Computed values

* tin niobium selenide SnNb5Se8 (C2/m), tin-119 Mössbauer spectra: DFT-r2SCAN isomer shift against CaSnO3 or SnO2 (Sn) 3.62 mm/s, quadrupole splitting (Sn) 2.23 mm/s, field gradient Vzz (Sn) -26.6 ×10²¹ V/m², field gradient's asymmetry (Sn) 0.26
* La2Pd2Pt (Immm): DFT-r2SCAN states at the Fermi level per eV per atom of its element (La 5d) 0.70, states at the Fermi level per eV per atom of its element (La 4f) 0.069, states at the Fermi level per eV per atom of its element (Pd 4d) 0.12, states at the Fermi level per eV per atom of its element (Pt 5d) 0.15